Simulation summary

PBEsol run on CsKCa2As2 [P4mm], on the lattice of CsKCa2P2 finished: lowest q = 0 optical phonon frequency ν_opt (minus sign if imaginary) = 52.22 1/cm, mean clamped-ion dielectric constant = 6.178, n_∞ (orientational average) = 2.486
HSE06 run on NbLa2KO6 [C2/m, no. 12], biaxial ε_∥ = +2%, (001) plane finished: calculated lowest direct bandgap = 5.323 eV, E_strained − E_unstrained = 7.316 meV/atom, average in-plane stress (tensile positive) = 3.575 GPa
HSE06 run on Mn2SnSe4 [Cmmm] finished: calculated band gap = 0.80 eV
optB88-vdW run on Sn2SrCs2Se2S2 [C2/m, no. 12] finished: polycrystalline shear wave velocity = 1.503 km/s, elastic-constant Debye temperature T_D = 153.1 K
r²SCAN run on Ba2MgF6 [I4/mmm], -0.75% biaxial strain in the (001) plane finished: ε_s = 12.0
r2SCAN+D3(BJ) run on TiZrS6 [Pm, no. 6], under +5.4% shear between [010] and [001] finished: E_strained − E_unstrained = 3.657 meV/atom, stress in shear = 1.062 GPa
HSE12 run on Ag5Ti3 [Amm2, no. 38] finished: magnetic moment = 0.59 μ_B/atom
LDA run on Ga2Fe2YC [P4/mmm, no. 123], biaxial ε_∥ = -1.5%, (001) plane finished: calculated band gap = 0.00 eV